| formula | system | theory | remark | activation barrier from the adsorbed state [eV] | ETS relative to the separated reactants [eV] |
|---|---|---|---|---|---|
| amorphous Si3N4 with surface densities of 4.3 NH2 and 4.3 NH per nm² | reaction N-H* + B2H6 → N-B2H5* + H2, 1.16 nm² cell | HSE06-D3(BJ)//r2SCAN+rVV10 | r2SCAN+rVV10 missed its lab check on barriers; a higher saddle may lie on the way; its edge-sharing tetrahedra may be unusually reactive; one patch of a glass that a learned potential made; other bonds change too; the saddle may be that of another motion; the slab has a lower form | 2.08 | 1.63 |